Within PBE0, NaLaTe2 (space group #160) is found to have a calculated smallest direct gap of 3.263 eV.
Within r²SCAN0, Ga5P3AsSb (space group #160) is found to have a calculated smallest direct gap of 1.496 eV.